{"compound": "MgZnSn2O6", "space_group": "R3, No. 146", "method": "mBJ", "hole effective mass (harmonic mean over directions) [m_0]": 2.507}
{"compound": "Cd4Zn2TeS5", "space_group": "C2, No. 5", "method": "PET-MAD-S 1.6+D3(BJ) (machine-learned potential)", "mean atomic volume [Å3/atom]": 24}
{"compound": "SrSi6", "space_group": "Cmcm, No. 63", "method": "LDA", "mean atomic volume [Å3/atom]": 19}
{"compound": "InAlAs2", "space_group": "P-3m1", "system": "(10-10) surface, 6.7 Å film", "method": "PBEsol", "surface energy [J/m^2]": 0.6}
{"compound": "Ru2ClBr5", "space_group": "Amm2", "method": "LAK", "DOS within ~0.4 eV of EF [states/eV per atom]": 0.545}
{"compound": "Pt3Cu", "space_group": "Pmmm, No. 47", "method": "MEAM (force field)", "mean atomic volume [Å3/atom]": 14}
{"compound": "GeSiN2O", "space_group": "Cm", "method": "PBEsol", "remark": "doubtful: it includes the strain energy of another functional's geometry", "formation enthalpy [eV per atom]": -1.2}
{"compound": "WSSe", "space_group": "R3m, No. 160", "system": "2D sheet, 2 layers", "method": "PBE+D3(BJ)", "remark": "doubtful", "ionization potential (IP) [eV]": 5.6}